HSE06 gives interstitial H near the interface of amorphous HfO2 on amorphous InGa3Zn2O8 (0.9 Å into the amorphous InGa3Zn2O8 from interface 1, bonded to 1 O at charge +1, bonded to 1 O at charge -1) (remark: one site in one model) a total spin moment in charge state +1 of 0.00 μ_B, a shortest interatomic distance from the H atom to a bonded neighbour, O, charge state +1 of 0.977 Å and an IAO charge of the H atom, charge state +1 of 0.39 e.

r2SCAN+rVV10 gives the reaction Mg-O + H2O → Mg-OH + H-O of one molecule with one Mg-O bond in MgAl₂O₄ in non-crystalline form (one reaction site selected for a low transition state, bond length 2.27 Å, 5 O on the attacked Mg, 2 Al and 2 Mg on the leaving O, angles to that bond at O of 86°, 89° and 127°) (remark: not checked against measurements; a learned potential made the glass; other bonds change too; the search is unsure in glasses with a metal) a ΔE(free molecule + empty glass → pre-reaction complex) of -0.35 eV.

r2SCAN+rVV10//PBE0-D3(BJ) predicts that the gas-phase reaction SiF2(CH3)2 → SiF2(CH2)(CH3) + H (remark: not checked against measurements) has a ΔH_298K of reaction of 409.9 kJ/mol.

DD-PBE0 gives interstitial H in amorphous In-Zn oxide (In:Zn = 1:2) (156-atom sample no. 3, Fermi level at the conduction band minimum, against ½H2) (remark: a learned potential made the glass; not checked against measurements; includes a lasting rearrangement of the glass) a formation energy E_f at the most favorable site for OH with two neighboring trapped electrons at charge -1 of -0.42 eV.

r2SCAN-D4//ωB97X-D3(BJ) (ωB97X-V for some structures) gives the gas-phase reaction MoCl5 + Si(NH2)4 → Mo(NHSi(NH2)3)Cl4 + HCl (second reactant: a molecular model of an amino group; surface modeled: silicon nitride) (remark: not checked against measurements; another of the model's groups binds in the highest saddle, which may lie too low) an activation enthalpy at 298 K relative to the separated reactants on the doublet surface of -24.5 kJ/mol.

r2SCAN-D4//ωB97X-D3(BJ) gives gaseous NbMe (name: methylniobium) (remark: the triplet is spin-contaminated, so the true gap may differ much) a ΔE(quintet → triplet) excluding zero-point energy of 0.53 eV.

harmonic transition-state theory on r2SCAN+rVV10//rev-vdW-DF2 predicts that the reaction Si2* → 2 Si* on Al-terminated θ-CuAl2(001) (remark: the same calculation in rev-vdW-DF2 missed its lab check on barriers; an earlier saddle may be higher; no saddle was found on the path) has a log₁₀ of the forward rate constant k_f (s⁻¹) at 200 °C of 10.4, a log₁₀ of the forward rate constant k_f (s⁻¹) at 300 °C of 11.0, a log₁₀ of the forward rate constant k_f (s⁻¹) at 400 °C of 11.5 and a log10(k_rev/s⁻¹) at 300 °C, per site at unit coverages of 5.3.

r2SCAN on PBEsol geometries gives sulfur replacing aluminum at the pure edge (1/2)⟨110⟩ dislocation in Al in Fm3̄m (dislocation with b = 1/2⟨110⟩ lying along ⟨112⟩ in the (111) slip plane, defect–image distance 9.8 Å along the line) (remark: this method missed its lab check) a binding energy to the dislocation (positive = attractive) of 0.99 eV.

HSE06 predicts that a missing Zr atom next to a missing O atom (v_Zr–v_O) in zircon-type ZrSiO₄ (lowest-energy structure taken separately for each charge) (remark: not checked against measurements) has a relaxation volume ΔV_rel of the 0 charge state of 6.4 Å3, a rate of change of formation energy with (001) in-plane biaxial tensile strain at charge 0 of -46 meV/%, a strain derivative of the defect formation energy for uniaxial stress along [100] (tensile strain positive), charge state 0, minimum over defect orientations of -131 meV/% and a dE_f/dε for uniaxial stress ∥ [100] (ε > 0 in tension, q = 0, max. over orientations) of 88 meV/%.

HSE06 at r2SCAN's lattice predicts that a native N interstitial next to Hf incorporated on the Al sublattice (Nᵢ–Hf_Al) in wurtzite AlN in P6₃mc (charge -2, Cs symmetry, local vibrational mode: the 3rd highest of 3, mostly of atoms other than the defect's N) has a harmonic wavenumber for a supercell of 72 lattice sites with single-k-point sampling of 1025 1/cm.

r2SCAN+rVV10 gives a substrate-free HfO₂ film with a thickness of 8 cation layers, cut parallel to the (101) plane of the polar Pca21 crystal (polar c axis, coverage of 1 HF per 36 Å² on each face) (remark: not checked against measurements) an ECoN in cation layer 1 (numbered from the positive face of the polarization) of 5.8, an ECoN in cation layer 2 (numbered from the positive face of the polarization) of 6.4, an ECoN in cation layer 3 (numbered from the positive face of the polarization) of 6.7, an ECoN in cation layer 4 (numbered from the positive face of the polarization) of 6.5, an ECoN in cation layer 5 (numbered from the positive face of the polarization) of 6.4 and an ECoN in cation layer 6 (numbered from the positive face of the polarization) of 6.5.

r2SCAN+rVV10 gives a capacitor stack at 0 V (film: wurtzite Al₀.₆₇Sc₀.₃₃N (0001), both electrodes: Ru (0001)) (8 cation planes thick, ordered alloy with zigzag chains of the rarer cation, hcp Ru strained to fit the film, abrupt single-domain model, at the interface that the polarization points away from) (remark: not checked against measurements) an areal density of contacts between scandium in the film and ruthenium in the electrode of 13.3 per nm², a minimum distance between Sc in the film and Ru in the electrode of 2.70 Å and an average Sc(film)–Ru(electrode) contact distance of 3.13 Å.

HISS predicts that one N atom replacing one O atom in a-InGaZnO₄ at a reduced density of 4.75 g/cm³ (O site, original bond lengths 1.83 Å (Ga), 2.10 Å (In), 2.21 Å (In)) (remark: a learned potential made the glass; not checked against measurements, and a related check on crystals missed; one site in one model) has an E_c − ε(1+/1-) of 1.57 eV and an ε(1+/1-) − E_v of 1.89 eV.

B3LYP-D4/C-PCM gives the third transition state in the aqueous cleavage of the Si-N bond of Si(NH2)3-NHSi(CH3)3 (a cluster model of SiCN) by H3PO4 (3 further explicit waters, etchant at 1 mol/L, associative path; at this point: H transfer) an internuclear distance of the scissile Si–N bond to the leaving group of 1.983 Å and a magnitude of the imaginary wavenumber of 666 1/cm.

harmonic transition-state theory on RPBE//rev-vdW-DF2 gives the reaction SiClN(C(CH3)(NCH(CH3)2))(CH(CH3)2)* → iPr-amd* + SiCl* on Co/Si-terminated CoSi(100) (iPr-amd: N,N'-diisopropylacetamidinate) a log₁₀ of the forward rate constant k_f (s⁻¹) at 200 °C of 10.2, a log₁₀ of the forward rate constant k_f (s⁻¹) at 300 °C of 10.6, a log₁₀ of the forward rate constant k_f (s⁻¹) at 400 °C of 10.9 and a log10(k_rev/s⁻¹) at 300 °C, per site at unit coverages of 6.3.

r²SCAN gives Ge incorporated on the Si sublattice next to C incorporated on the O sublattice (Ge_Si–C_O) in quartz (SiO₂) in P3₂21 (C1 geometry, q = 0) a C–Si bond length at the defect of 1.799 Å and a total spin moment m_spin of 2 μ_B.

transition-state theory on ωB97M-V//r2SCAN+rVV10 gives Mo(CO)6 adsorbed on a full inhibitor layer of aniline (bound by aniline + OH* → C6H6N* + H2O; 4.5 per nm²), less one molecule per cell, on amorphous Al2O3 with 7.2 OH per nm² (1.11 nm² cell) (remark: not checked against measurements; one patch of a glass that a learned potential made; the slab has a lower form; with estimated vibrations) an Arrhenius activation energy for molecular desorption (250 °C) of 0.39 eV, a 150 °C rate constant for desorption as the intact molecule, as log10(k/s⁻¹) of 11.8 and a 250 °C rate constant for desorption as the intact molecule, as log10(k/s⁻¹) of 12.7.

rev-vdW-DF2 gives Mo(C₆H₆)(CO)₃(a) → Mo(CO)₃(a) + C₆H₆(a) on the molybdenum (110) surface (remark: this method puts whole depositions too far uphill) a surface reaction energy ΔE, each adsorbate in its own cell of -0.71 eV.

HSE06 ΔSCF on r2SCAN geometries predicts that an interstitial H atom next to a missing Hf atom (Hᵢ–v_Hf) in HfSiO₄ in I4₁/amd (charge -3, atom: Si with 4 O at 1.58 to 1.66 Å, 2.8 Å from the defect) (remark: such values missed their lab check; the frozen core may make Si's shifts 10 to 20% too large) has a Si 2p core-level shift relative to the perfect crystal of -1.40 eV.

HSE06 gives a substitutional Nb dopant (Nb_Si) in Si-I (charge 0, spin 1/2, about D2d symmetry, nucleus: Nb with 4 Si at 2.51 to 2.52 Å, part of the defect and with the most spin) a net unpaired spin inside the atomic Voronoi polyhedron of 0.828 electrons, an atomic s spin population ρ_s (PAW sphere) of 0.009 electrons, a PAW-sphere p spin population of the atom of 0.002 electrons and an integrated d spin density inside the atomic PAW sphere of 0.653 electrons.

PBEsol gives randomly placed Cl atoms on Ir sites in IrAl in Pm-3m (2.8 per 100 lattice sites, or 6% of the Ir sites) (remark: many defects may have changed form on relaxing) a typical nearest-neighbor distance d(Cl–Cl) of 4.77 Å, a typical separation of Cl from its nearest Ir neighbour of 2.49 Å, a typical separation of Cl from its nearest Al neighbour of 2.34 Å, a typical nearest-neighbor distance d(Ir–Ir) of 2.96 Å, a typical separation of Ir from its nearest Al neighbour of 2.55 Å and a typical nearest-neighbor distance d(Al–Al) of 2.95 Å.

PBE0-D3(BJ) predicts that the gas-phase reaction La(iPr-fmd)3 → La(iPr-fmd)2 + iPr-fmd (iPr-fmd: N,N'-diisopropylformamidinato) has an initial-state La-N bond length for the ligand that is lost of 2.512 Å, a summed Wiberg-Mayer bond order to the departing ligand of 0.90, a q_Bader(leaving ligand) in the reactant of -0.73 e and an unrelaxed electronic dissociation energy of 494 kJ/mol.

r²SCAN predicts that w-GaN:Lu with Lu at 41.7% of cation sites (zero stress, single Ga₂₈Lu₂₀N₄₈ SQS, lowest-energy unconstrained switching path found, 48 f.u. reversed) (remark: not checked against measurements) has a polarisation switching barrier of 66.2 meV per formula unit.

DLPNO-CCSD(T)/CBS//B3LYP-D4 plus ωB97M-V/SMD solvation gives the aqueous-phase reaction between H₂O and SiH(OSiH₃)₃ forming Si(OH)(OSiH₃)₃ and H₂ (undissociated species, c = 1 mol/L, pure H2O as implicit solvent only) (remark: checked against only a few measurements) a ΔG at 25 °C of -84.3 kJ/mol.